First-principles data

When unstrained B2Mn (P6/mmm) is measured, the band gap is 0 eV (a metal, no gap).
Task: estimate the PBEsol+DMFT result for B2Mn [P6_3/mmc] (fixed WB2 cell).
Answer: calculated energy gap 0.00 eV

Q: What does HSE06 give for CdSe3TeZn3 [Pmm2] (uniaxial strain ∥ [010]: +1.2%)?
A: The lattice parameter a is 4.183 Å, the unit cell dimension b is 4.234 Å, the c-axis lattice parameter is 11.79 Å, the mass density is 5.351 g/cm^3, the nearest-neighbor distance averaged over all atoms is 2.535 Å and the minimum first-shell distance around Cd is 2.645 Å.

Q: What does BLYP give for Ni2V3 [I4/mmm] (uniaxial strain ∥ [001]: +2%)?
A: The average volume per atom is 12.8 Å3/atom.

Task: estimate the PBEsol result for MgGaScSe2Te2 [C2] (on the lattice of MgGaAlSe2Te2) (remark: without LO-TO splitting).
Answer: highest optical phonon frequency at Γ 297 cm⁻¹

Q: What does r²SCAN+rVV10 give for SnPb2CGe2 [I-4m2]?
A: The average volume per atom is 25.9 Å3/atom.

Task: estimate the PBEsol result for BaLa3Pd [Pm-3m] (fixed BaSr3Pd cell).
Answer: N(E) within ~0.2 eV of E_F 2.425 states/eV per atom

Task: estimate the PBEsol result for Ni4SnY [Cmmm].
Answer: average volume per atom 14.8 Å3/atom

Task: estimate the r2SCAN result for CaS2 [Immm].
Answer: hole effective mass m_h* harmonically averaged over directions 0.513 mₑ

Task: estimate the HSE06 result for CN3Nb4 [Amm2].
Answer: N(E) within ~0.2 eV of E_F 0.343 states/eV per atom

Task: estimate the SevenNet-l3i5 (machine-learned potential) result for NiV [P2/m] (fixed VRh cell).
Answer: maximum zone-centre vibrational frequency of the computational cell 195.9 cm⁻¹

When unstrained CaO (Fm-3m) is measured, the density is 3.35 g/cm³ (theoretical (fully dense)). When unstrained CaO (sodium chloride structure, Fm-3m) is measured, a = 4.8 Å (298 K).
Q: What does r2SCAN give for B1 CaO ((111)-plane biaxial strain: +0.8%)?
A: The lattice parameter a is 4.813 Å, the mass density is 3.341 g/cm^3, the nearest-neighbor distance averaged over all atoms is 2.407 Å, the minimum first-shell distance around O is 2.407 Å, the distance from oxygen to the furthest atom in its first coordination sphere is 2.407 Å and the perpendicular strain ε_⊥ along the (111) normal is -0.458 %.

Q: What does vdW-DF-cx give for PtTi4Zn [Cmmm]?
A: The N(E) within ~0.4 eV of E_F is 0.899 states/eV per atom.